PtSe8SnZr2 in P3m1, +1% (0001) biaxial strain by BEEF-vdW -> energy relative to the unstrained cell 2.006 meV/atom, mean in-plane stress, positive in tension 1.165 GPa
Nb6PtAg in Pm-3 by mBEEF -> formation energy -0.17 eV per atom
Cu2HgSe3SnTe in Cm by MACE-MPA-0 (machine-learned potential) -> volume 27.0 Å³ per atom
TeSe3O in P1 by r2SCAN+D3(BJ)-ATM -> mean electron effective mass 1.12 electron masses
MoZr3 in Imma by r2SCAN meta-GGA -> volume 20.9 Å³ per atom
Ga2SeTe in R-3m by HSE06 hybrid DFT -> volume 22.8 Å³ per atom
Mg2O4Zr in Imma by DFT (PBEsol) -> lowest optical phonon at the zone centre (negative if imaginary) 93.31 cm⁻¹, mean electronic relative permittivity 3.720, long-wavelength refractive index (mean over directions) 1.929
AlSiTa4 in I422 by HSE06 hybrid DFT (remark: without LO-TO splitting) -> highest zone-center phonon frequency 468 cm⁻¹
Bi2Mg2Zn in P3m1 by HISS+SOC -> calculated band gap 0.00 eV
CdSe in Fm-3m, -2.4% (110) biaxial strain by r2SCAN meta-GGA -> density 7.106 g/cm³, mean distance to the nearest neighbour 2.775 Å, shortest distance from Cd to its first shell of neighbours 2.775 Å, longest distance from Cd to its first shell of neighbours 2.841 Å, strain normal to the (110) plane 2.192 % [measured: unstrained CdSe (P63mc): density = 5.74 g/cm³ (300 K)]
CdMgS4Zn2 in R3m by optB88-vdW (remark: doubtful: it includes the strain energy of another functional's geometry) -> formation energy -1.05 eV per atom
AuBr2K in P6_3/mmc by HSE06 hybrid DFT -> density 3.569 g/cm³, mean distance to the nearest neighbour 2.642 Å, lattice constant a 5.273 Å, lattice constant c 15.30 Å, mean distance from the Br site to its first shell of neighbours 2.402 Å